## cubic AlN(110) surface in F-43m, no. 216, 7.8 Å film
WC results
IP: 5.52 eV
measured: AlN (P63mc): ionisation energy = 9.5 eV (air-exposed epitaxial film, unchanged after sputter and anneal, synchrotron ARUPS)